Q: What does DD-r2SCAN give for Te_O in α-Al2O3 in R-3c (M_tot = 0 μ_B at q = +2, M_tot = 1 μ_B at q = +1) (remark: such barriers missed their lab check, and real ones can be far lower)?
A: The Marcus capture barrier (electron capture at charge +2) is 1.84 eV, the classical capture barrier from the configuration-coordinate curves (hole capture at charge +1) is 1.49 eV and the Marcus capture barrier (hole capture at charge +1) is 0.87 eV.

Q: What does HSE06-D3(BJ) on r2SCAN+rVV10 geometries give for PtSSe over ZrS2 (Se, Pt and S planes from the bottom up) at the AbC AcB/AbC BaC midpoint stacking (stacking order: bottom → top, anions: uppercase, in-plane lattices: strained to match) (remark: not checked against measurements; sensitive to the layer spacing, which this method didn't relax)?
A: The energy relative to AbC AcB stacking is 32.47 meV per unit cell.

Q: What does r2SCAN with a full core hole give for an O atom (neighbours Ga at 1.83 Å (which has 4 O), Ga at 1.85 Å (4 O), Zn at 1.96 Å (4 O)) in amorphous gallium-zinc oxide (2:1 Ga:Zn) (melt-quench model no. 8, without defects, 1 eV smearing, energy calibration from the experimental ZnO peak position) (remark: such values missed their lab check; a learned potential made the glass)?
A: The onset of the O K-edge absorption (where the cross-section reaches 0.25 Mb) is 532.50 eV, the centroid of the O K-edge absorption (over 528 to 548 eV) is 538.82 eV and the peak energy of the O K-edge absorption (the only peak) is 535.1 eV.

Q: What does hybrid DFT (HSE06) give for Pd_Hf in monoclinic HfO2 (charge -1, spin 1/2, about C1 symmetry, nucleus: O with 1 Pd at 1.97 Å and 2 Hf at 2.05 to 2.07 Å, 1.97 Å from the atom with the most spin)?
A: The net p spin on the atom (in its PAW sphere) is 0.011 electrons.